crystal	symmetry	case	theory	calculated electronic band gap [eV]
CdTiBr6	#148	-	HSE06	2.16
Ag2CdGeTe4	#121	-	rev-vdW-DF2	0.00
FeRu2In	#166	-	r2SCAN	0.00
Nb2Zn	#140	-	HSE06	0.00
Ti3Si4C7	#160	-2% biaxial strain in the (10-10) plane	HSE06	1.50
LaNiBi	#216	+1.2% shear strain between [001] and [110]	HISS+SOC	0.35
Zn4STe3	#160	-	B1WC	1.38
CuAu	#191	-	SOGGA	0.00
MgNb2Ni3	#123	-	HISS	0.00
Cs2LiAlCl6	#225	+0.75% biaxial strain in the (111) plane	r2SCAN	4.66
Cd5PbSe4Te2	#156	-	PBEsol	0.40
Sr2SiGeO6	#4	-	r2SCAN	4.64